DFT results

At the DFT (r2SCAN) level, RhPt5Sn2 [Pbam] shows an interband ε2 (0.5 eV) of 13, an interband ε2 (0.75 eV) of 19, an interband ε2 (1 eV) of 22, an interband ε2 (1.25 eV) of 30, an interband ε2 (1.5 eV) of 35 and an interband ε2 (2 eV) of 44. At the DFT (r2SCAN) level, Ni9Ge2S2 [I-4m2] shows a bulk modulus of 177 GPa.